Formula  Case  Functional  Remark  Cobalt 2p3/2 electron binding energy below the Fermi level after calibration against a single experimental peak [eV]
clean (0001) surface of cobalt  surface Co atom (bonded to 9 Co, and to P of the adsorbate; 0.1 Å above the adsorbate-free surface's top heavy atom) beside reacted PH3 (split into PH2 (on Co) and H (on Co)), surface coverage 1.19 nm⁻²  r²SCAN ΔSCF on r²SCAN+rVV10 geometries  its lab check passed, but had no case like this; its calibration, in a metal, may not carry over; other products may be lower; about the mean of a spin-split line  778.38
pristine CoSi₂(111) terminated by a complete Si–Co–Si triple layer  surface Co atom (bonded to 7 Si, and to C of the adsorbate; 0.3 Å below the adsorbate-free surface's top heavy atom) beside reacted Mo(CO)6 (split into C5MoO5 (on Co and Si) and CO (on Co)), surface coverage 0.91 nm⁻²  RPBE ΔSCF on r²SCAN+rVV10 geometries  its lab check passed, but had no case like this; its calibration, in a metal, may not carry over; other products may be lower  779.10